beta-Si₃N₄ (0001) with 6.0 OH and 6.0 NH groups per nm², reaction O-H* + HfCp(OMe)3 → O-Hf(C5H5)(OMe)2* + MeOH (HfCp(OMe)3 = (cyclopentadienyl)trimethoxohafnium), 1.50 nm² cell by rev-vdW-DF2//r2SCAN+rVV10 (remark: r2SCAN+rVV10 missed its lab check on barriers; the slab has a lower form) => activation barrier relative to the adsorbed state 0.31 eV, transition-state energy relative to the separated reactants -0.72 eV